{"formula": "Cu2GaAlO4", "sg": "P-3m1", "xc": "DFT (r2SCAN)", "remark": "doubtful: it includes the strain energy of another functional's geometry", "enthalpy of formation [eV atom⁻¹]": -1.9}
{"formula": "CuBiO2", "sg": "R-3m", "xc": "DFT (LDA)", "enthalpy of formation [eV atom⁻¹]": -0.8}
{"formula": "Ti2Nb2VN5", "sg": "I4mm", "xc": "SCAN", "remark": "doubtful: it includes the strain energy of another functional's geometry", "enthalpy of formation [eV atom⁻¹]": -1.4}
{"formula": "Ni7Al2Sn2", "sg": "P-6m2", "xc": "revTPSS", "remark": "doubtful: it includes the strain energy of another functional's geometry", "enthalpy of formation [eV atom⁻¹]": -0.3}
{"formula": "Pb2Si2CGe3", "sg": "Cmm2", "xc": "PET-MAD-S 1.6 (machine-learned potential)", "enthalpy of formation [eV atom⁻¹]": 0.4}
{"formula": "AgInSi", "sg": "I4mm", "xc": "DFT (PBE)", "remark": "doubtful: it includes the strain energy of another functional's geometry", "enthalpy of formation [eV atom⁻¹]": 0.3}
{"formula": "VNbSi4", "sg": "C2/m", "xc": "DFT (r2SCAN)", "enthalpy of formation [eV atom⁻¹]": -0.4}
{"formula": "Sc2PbSnO6", "sg": "P4/mmm", "xc": "DFT (PBE)", "enthalpy of formation [eV atom⁻¹]": -1.9}
{"formula": "W3TiS2Se6", "sg": "Pm", "xc": "PBE+D3(BJ)", "enthalpy of formation [eV atom⁻¹]": -0.7}
{"formula": "Mg4As2O9", "sg": "P-3c1", "xc": "DFT (PBEsol)", "remark": "doubtful: it includes the strain energy of another functional's geometry", "enthalpy of formation [eV atom⁻¹]": -2.2}
{"formula": "V2WCo9", "sg": "R3m", "xc": "DFT (PBE)", "enthalpy of formation [eV atom⁻¹]": -0.1}
{"formula": "Pb2HfSnO6", "sg": "P4/mmm", "xc": "DFT (PBE)", "enthalpy of formation [eV atom⁻¹]": -2.0}
{"formula": "Pb2FeTaO6 (lead ferrotantalate)", "sg": "Fm-3m", "case": "ferromagnetic", "xc": "DFT (PBEsol)", "remark": "doubtful", "enthalpy of formation [eV atom⁻¹]": -1.8}
{"formula": "WFeB8", "sg": "C2/m", "xc": "PBE+rVV10L", "remark": "doubtful: it includes the strain energy of another functional's geometry", "enthalpy of formation [eV atom⁻¹]": -0.1}
{"formula": "Sc3Ni4Ge4", "sg": "Immm", "xc": "DFT (PBE)", "enthalpy of formation [eV atom⁻¹]": -0.7}
{"formula": "Ga4AlP5", "sg": "I-4m2", "xc": "DFT (PBE)", "enthalpy of formation [eV atom⁻¹]": -0.5}
{"formula": "CaMgO4", "sg": "P21/c", "xc": "DFT (LDA)", "remark": "doubtful: it includes the strain energy of another functional's geometry", "enthalpy of formation [eV atom⁻¹]": -2.2}
{"formula": "BaSrTi2O6", "sg": "Pmm2", "xc": "BLYP", "remark": "doubtful: it includes the strain energy of another functional's geometry", "enthalpy of formation [eV atom⁻¹]": -3.3}
{"formula": "SnGe2Se2Te", "sg": "P-3m1", "xc": "DFT (PBE)", "enthalpy of formation [eV atom⁻¹]": -0.2}
{"formula": "Sc2Nb2AuCu", "sg": "Cm", "xc": "DFT (PBEsol)", "enthalpy of formation [eV atom⁻¹]": -0.1}
{"formula": "SbB7P8", "sg": "Pmm2", "xc": "r2SCAN+D3(BJ)", "enthalpy of formation [eV atom⁻¹]": 0.2}
{"formula": "CdSnO2", "sg": "P4/mmm", "xc": "DFT (PBEsol)", "enthalpy of formation [eV atom⁻¹]": -1.0}
{"formula": "Pt4Se7Te", "sg": "Cm", "xc": "rev-vdW-DF2", "enthalpy of formation [eV atom⁻¹]": -0.4}
{"formula": "Pd4SiGe", "sg": "P-6m2", "xc": "MACE-MPA-0 (machine-learned potential)", "enthalpy of formation [eV atom⁻¹]": -0.5}
{"formula": "Ti8Si5Ge3", "sg": "Pm", "xc": "SCAN", "remark": "doubtful: it includes the strain energy of another functional's geometry", "enthalpy of formation [eV atom⁻¹]": -0.5}
{"formula": "Al2O3", "sg": "R3m", "xc": "DFT (PBEsol)", "enthalpy of formation [eV atom⁻¹]": -3.0, "experimental value": "Al2O3 (corundum, R-3c): formation enthalpy = -1675.7 kJ/mol (single crystal, 298.15 K, combustion calorimetry)"}
{"formula": "CeLaTa2S2", "sg": "P4mm", "xc": "DFT (PBE)", "enthalpy of formation [eV atom⁻¹]": -0.8}
{"formula": "In4PAs2Sb", "sg": "Pmm2", "xc": "DFT (PBE)", "enthalpy of formation [eV atom⁻¹]": -0.2}
{"formula": "TlGaF4", "sg": "I-4m2", "xc": "PET-MAD-S 1.6 (machine-learned potential)", "enthalpy of formation [eV atom⁻¹]": -2.5}
{"formula": "SnSi2CGe2", "sg": "Imm2", "xc": "DFT (r2SCAN)", "enthalpy of formation [eV atom⁻¹]": 0.2}
{"formula": "In6GaSb", "sg": "P-6m2", "xc": "PET-OMAD-S (machine-learned potential)", "enthalpy of formation [eV atom⁻¹]": 0.0}
{"formula": "PtHg4", "sg": "Im-3m", "xc": "DFT (LDA)", "enthalpy of formation [eV atom⁻¹]": 0.1, "experimental value": "formation enthalpy = -9.1 kcal/mol"}